Simulation summary

Crystal; Space group; Case; Functional; Remark; Result; expt.
LaLuCu2Ni2; P-3m1; on the lattice of LaScCu2Ni2; DFT-r2SCAN; -; "mean NN distance 2.586 angstrom; average nearest-neighbor distance at the 12-coordinate Lu site 2.820 angstrom"; -
H2VO3; C2/c; spins ferromagnetic; rev-vdW-DF2; -; maximum site-projected spin moment 1.018 μB; -
ordered As2Te1.5S1.5; Cm; -; DD-r2SCANH; -; calculated minimum direct band gap 1.252 eV; -
PdTeI2; P21/m; +1.5% shear strain between [100] and [010]; DFT (LDA); -; "strain energy Es 0.410 meV per atom; shear component of the stress tensor 0.303 GPa"; -
Cu2Te; Cmcm; -1% biaxial strain in the (010) plane; rVV10; -; "electronic DOS in a window of about ±0.2 eV centered on the Fermi energy 0.470 states/eV per atom; strain energy Es 0.343 meV per atom; mean in-plane stress σ∥ (positive = tensile) -0.237 GPa"; -
C14H18Br2At2N2; P-1; at 1.5 GPa; PET-MAD-S 1.6 (machine-learned potential); -; average volume per atom 11.4 A^3/atom; -
CaC4O4; I41/amd; +0.8% uniaxial strain along [100]; DFT-r2SCAN; -; average volume per atom 13.7 A^3/atom; -
YSO; Cm; -; DFT-r2SCAN; -; heat of formation -2.54 eV atom⁻¹; -
Zn7Cu; Fmmm; -4.5% biaxial strain in the (010) plane; optB88-vdW; -; calculated energy band gap 0.00 eV; -
Co5B2; Cmmm; -; DFT-PBEsol; -; "volumetric mass density 8.542 g/cc; mean NN distance 2.049 angstrom; lattice parameter a 3.221 angstrom; lattice parameter b 15.00 angstrom; cell parameter along the c axis 2.544 angstrom; average distance from the Co site to its first coordination shell 2.194 angstrom"; -
C12H10Cl2CdN2O4; P-1; -; DD-RSH-CAM; -; calculated minimum direct band gap 6.044 eV; -
HfZr2Pt4Bi4; Aem2; -; DFT-r2SCAN; -; heat of formation -0.76 eV atom⁻¹; -
Cd4Mg2SeTe5; Cm; -; DFT-HSE06; -; calculated energy band gap 1.91 eV; -
Cu2CdGeSe2Te2; Fmm2; -1.6% uniaxial strain along [100]; PET-OMat-S (machine-learned potential); -; average volume per atom 26.5 A^3/atom; -
W3N; P6322; -; DFT-PBEsol; -; average volume per atom 13.1 A^3/atom; -
CBr3F3Ge; C2/m; -; r2SCAN+D3(BJ); -; hole effective mass (harmonic mean over directions) 1.982 mₑ; -
C4H10N2O4; Pccn; -; HSE06+D3(BJ); -; electron effective mass 2.84 mₑ; -
Co6NiTa2V2; P3m1; -4.5% biaxial strain in the (0001) plane, other dimensions held; DFT-HSE06; -; electronic DOS in a window of about ±0.4 eV centered on the Fermi energy 0.359 states/eV per atom; -
Ca2IrGaO6; C2/m; -; DFT-PBEsol; -; "electronic DOS in a window of about ±0.2 eV centered on the Fermi energy 0.551 states/eV per atom; spin polarization near the Fermi level -33.70 %; maximum site-projected spin moment 0.867 μB"; -
Zr3Ti3GaBi2; P-62m; +0.8% biaxial strain in the (0001) plane; BLYP; -; electronic DOS in a window of about ±0.2 eV centered on the Fermi energy 0.372 states/eV per atom; -
CuCo2IO6; R3; -; DFT-HSE06; -; maximum site-projected spin moment 2.701 μB; -
Cr2MoCo5; Cmmm; -; SOGGA; -; average volume per atom 10.8 A^3/atom; -
Ir6GaAl5; Cmmm; -; DFT-PBEsol; without LO-TO splitting; maximum zone-center phonon frequency (no LO-TO splitting) 419 1/cm; -
CaBi2TiO6; R3; at 4 GPa; DFT-HSE06; -; "lattice parameter a 5.738 angstrom; cell parameter along the c axis 14.22 angstrom; volumetric mass density 7.397 g/cc; mean NN distance 2.056 angstrom; shortest O nearest-neighbour distance 1.884 angstrom; distance from oxygen to the furthest atom in its first coordination sphere 2.362 angstrom"; -
SrRuS3; Pnma; -; DFT-HSE06; -; net magnetization 0.40 μ_B/atom; -
CsYMnCl6; P-31m; -; DD-r2SCANH; -; calculated energy band gap 4.78 eV; -
beta-Co; -; -; MGGAC; -; net magnetization 1.81 μ_B/atom; saturation moment per atom 1.8 μB (fcc)
HgPbTe2; P-4m2; -; DFT-HSE06; -; "calculated minimum direct band gap 1.352 eV; hole effective mass (harmonic mean over directions) 0.456 mₑ"; -
Pd4NiAgSn2; Pmmm; -; MS1; -; calculated energy band gap 0.00 eV; -
VGe2; P6222; +2.4% biaxial strain in the (11-20) plane; GAM; -; "electronic DOS in a window of about ±0.2 eV centered on the Fermi energy 0.721 states/eV per atom; strain energy Es 18.70 meV per atom; mean in-plane stress σ∥ (positive = tensile) 8.945 GPa"; -
ordered Mg0.125Cd0.5Zn0.375S; P3m1; -; DFT-HSE06; -; "lattice parameter a 4.014 angstrom; cell parameter along the c axis 26.40 angstrom; volumetric mass density 4.176 g/cc; mean NN distance 2.427 angstrom"; -
Fe2Au6Cu; C2/m; -; DFT-PBEsol; -; net magnetization 0.72 μ_B/atom; -